Computed values

compound & space group & system & theory & remark & result \\
\hline
monoclinic MnSbS$_{2}$Br & C2/m & -1% biaxial strain in the (001) plane & PBEsol & doubtful: the gap is so narrow that the bands may be inverted & direction-averaged hole mass m$_{h}$ (harmonic mean) 0.699 m_e \\
trigonal Mg$_{3}$Zn$_{3}$S$_{4}$Se$_{2}$ & P3m1 & +2% uniaxial strain along [1-100], other dimensions held & PBEsol & - & direction-averaged hole mass m$_{h}$ (harmonic mean) 0.442 m_e; total energy per atom referenced to zero strain 2.331 meV per atom; uniaxial tensile stress (negative in compression) 1.823 GPa \\